Computed values

ScAsTe (Pnma)
functional: r2SCAN+rVV10
total magnetic moment per atom: 0.00 μB/atom

Pt3Ge2 (Cmcm)
functional: DFT (PBEsol)
density ρ: 15.18 g/cc
energy above the convex hull of competing phases: 8 meV per atom
density of states at the Fermi energy: 0.37 per eV per atom